Crystal  Space group  System  Theory  Result
AgYSr2Se4  P2/m, No. 10  neutral yttrium-on-silver antisite defect, 32-atom cell, from the pure elements  r2SCAN  formation energy -3.0 eV
RuHfSc4  P4/mmm, No. 123  -  PET-OMAD-S (machine-learned potential)  elastic constant C44 35.89 GPa; Poisson's ratio (Hill average) 0.313; longitudinal speed of sound in a polycrystal 4.137 km/s; transverse speed of sound in a polycrystal 2.159 km/s; elastic Debye temperature 260.4 K
HfCuZn  P-6m2  -  MACE-MPA-0 (machine-learned potential)  formation energy -0.2 eV per atom
InNi2Y  P63/mmc, No. 194  -  LDA  density of states within about 0.2 eV of the Fermi level 0.685 states/eV per atom